Calculated properties

Crystal & Space group & System & Method & Result \\
\hline
ScHf4N5 & R-3m & (0001) surface, ending in half a plane of Sc over N & r2SCAN meta-GGA & Sc surface-atom displacement along the outward normal, referenced to the slab center -0.20 angstrom \\
Bi₃CaO₆ (3-2-12) surface & #148 & top layer half a layer of O, then 2 O (out of 3 O), O (out of 3 O), half a layer of O and O & r2SCAN meta-GGA & O surface-atom displacement along the outward normal, referenced to the slab center -0.81 angstrom \\
Au₃Y (001) surface & #59 & top layer 2 Au, then YAu & r2SCAN meta-GGA & Au surface-atom displacement along the outward normal, referenced to the slab center -0.06 angstrom \\
ZnMgS₂ (11-20) surface & #156 & top layer ZnMgS2, then ZnMgS2 & r2SCAN meta-GGA & Mg surface-atom displacement along the outward normal, referenced to the slab center -0.24 angstrom; Zn surface-atom displacement along the outward normal, referenced to the slab center -0.52 angstrom \\
tetradymite-type Sb₂Te₂Se (0001) surface & - & top layer Te, then Sb & r2SCAN+rVV10 & Te surface-atom displacement along the outward normal, referenced to the slab center -0.01 angstrom \\
NaNbS2 & P63/mmc & (10-10) surface, ending in S over NaNb & r2SCAN meta-GGA & S surface-atom displacement along the outward normal, referenced to the slab center 0.01 angstrom \\
Ti₄C₃N (01-18) surface & #166 & top layer Ti₄C₃N, then Ti₄C₃N & r2SCAN meta-GGA & C surface-atom displacement along the outward normal, referenced to the slab center 0.03 angstrom; N surface-atom displacement along the outward normal, referenced to the slab center -0.05 angstrom \\
C₈H₂Mn₂O₆ (02-21) surface & #148 & top layer half a layer of O, then O, half a layer of O, C, H, Mn, HO, Mn, HC, O, C, C₂O₂, 2 C, MnC, C, O, CO, 2 C, 2 C, CO, O, C, MnC, 2 C, C₂O₂, C, O, HC, Mn, HO, Mn, H, C, 2 O, O, O, 2 O and C & r2SCAN+rVV10 & O surface-atom displacement along the outward normal, referenced to the slab center 0.35 angstrom \\
Fe₂TmO₄ (01-15) surface & #166 & top layer Fe, then O, O and Tm & r2SCAN meta-GGA & Fe surface-atom displacement along the outward normal, referenced to the slab center -0.64 angstrom \\
PdNiO₃ (0001) surface & #148 & top layer Ni, then 3 O & r2SCAN+U & Ni surface-atom displacement along the outward normal, referenced to the slab center -0.44 angstrom \\
half-Heusler IrTiSb (100) surface & #216 & top layer half a layer of Ir, then TiSb & r2SCAN meta-GGA & Ir surface-atom displacement along the outward normal, referenced to the slab center -0.41 angstrom \\
PtRhMg₂ (110) surface & #225 & top layer PtRhMg2, then PtRhMg2 & r2SCAN meta-GGA & Mg surface-atom displacement along the outward normal, referenced to the slab center 0.11 angstrom; Rh surface-atom displacement along the outward normal, referenced to the slab center -0.13 angstrom; Pt surface-atom displacement along the outward normal, referenced to the slab center -0.15 angstrom \\
NaCdSb & Pnma & (100) surface, ending in Na over Cd & r2SCAN+rVV10 & Na surface-atom displacement along the outward normal, referenced to the slab center -0.24 angstrom \\
Sn₃La₆O₂ (001) surface & #139 & top layer La, then Sn & r2SCAN meta-GGA & La surface-atom displacement along the outward normal, referenced to the slab center -0.09 angstrom \\
Rb₂BiMoO₈P (001) surface & #73 & top layer 2 O, then Mo & r2SCAN meta-GGA & O surface-atom displacement along the outward normal, referenced to the slab center -0.06 angstrom \\
SrNdCuS3 & Pnma & (100) surface, ending in S over Nd and S & r2SCAN meta-GGA & S surface-atom displacement along the outward normal, referenced to the slab center -0.25 angstrom \\
AlPd₂Ca₂ (110) surface & #15 & top layer Ca, then Pd & r2SCAN meta-GGA & Ca surface-atom displacement along the outward normal, referenced to the slab center -0.19 angstrom \\
C₈H₉CoNO₆ (110) surface & #2 & top layer H (out of HON), then 2 H (out of 3 H), H (out of 3 H), ON (out of HON) and 2 H & r2SCAN+rVV10 & H surface-atom displacement along the outward normal, referenced to the slab center 0.00 angstrom \\
CoRh₂Sb (101) surface & #139 & top layer half a layer of Sb, then Rh & r2SCAN meta-GGA & Sb surface-atom displacement along the outward normal, referenced to the slab center -0.02 angstrom \\
Cd₂P₂O₇ (010) surface & #2 & top layer half a layer of O, then O & r2SCAN meta-GGA & O surface-atom displacement along the outward normal, referenced to the slab center -0.07 angstrom \\
Cu₂BaP₄ (010) surface & #70 & top layer 2 P, then BaCu₂ & r2SCAN meta-GGA & P surface-atom displacement along the outward normal, referenced to the slab center 0.04 angstrom \\
MgLi₂Br₄ (010) surface & #65 & top layer half a layer of MgBr₂, then Br & r2SCAN meta-GGA & Br surface-atom displacement along the outward normal, referenced to the slab center 0.04 angstrom; Mg surface-atom displacement along the outward normal, referenced to the slab center -0.28 angstrom \\
chalcopyrite BeGeAs₂ (110) surface & - & top layer As, then BeGe & r2SCAN meta-GGA & As surface-atom displacement along the outward normal, referenced to the slab center 0.08 angstrom \\
Au₇Rb₃ (010) surface & #65 & top layer half a layer of Au, then Rb & r2SCAN meta-GGA & Au surface-atom displacement along the outward normal, referenced to the slab center -0.10 angstrom \\
NbBr₄ (001) surface & #12 & top layer 2 Br, then Br & r2SCAN+rVV10 & Br surface-atom displacement along the outward normal, referenced to the slab center 0.01 angstrom \\
Mn3WO6 & R-3 & (01-12) surface, ending in MnO2 over Mn & r2SCAN+U & O surface-atom displacement along the outward normal, referenced to the slab center -0.08 angstrom; Mn surface-atom displacement along the outward normal, referenced to the slab center -0.37 angstrom \\
Ag₆SiF₁₂ (11-20) surface & #148 & top layer AgF, then Ag & r2SCAN meta-GGA & F surface-atom displacement along the outward normal, referenced to the slab center -0.54 angstrom; Ag surface-atom displacement along the outward normal, referenced to the slab center -1.10 angstrom \\
Al₈Cu₄U (110) surface & #139 & top layer half a layer of Cu, then 2 Al & r2SCAN meta-GGA & Cu surface-atom displacement along the outward normal, referenced to the slab center -0.36 angstrom \\
6H-perovskite Ir₂YBa₃O₉ (10-10) surface & - & top layer 2 Ba (out of Ba₂Ir₂), then 2 O, 2 O, 2 Ir (out of Ba₂Ir₂) and 4 O & r2SCAN meta-GGA & Ba surface-atom displacement along the outward normal, referenced to the slab center -0.25 angstrom \\
Co5Si & Pmmn & (010) surface, ending in half a plane of CoSi over 2 Co & r2SCAN meta-GGA & Co surface-atom displacement along the outward normal, referenced to the slab center -0.15 angstrom; Si surface-atom displacement along the outward normal, referenced to the slab center -0.17 angstrom \\
SnMgAg₂Se₄ (001) surface & #121 & top layer half a layer of Ag, then 2 Se & r2SCAN+rVV10 & Ag surface-atom displacement along the outward normal, referenced to the slab center -1.30 angstrom \\
C₇H₆CuMo₂N₄O₇ (102) surface & #2 & top layer O (out of OH), then O, O, H (out of OH) and MoC₃OH₃ & r2SCAN+rVV10 & O surface-atom displacement along the outward normal, referenced to the slab center -0.01 angstrom \\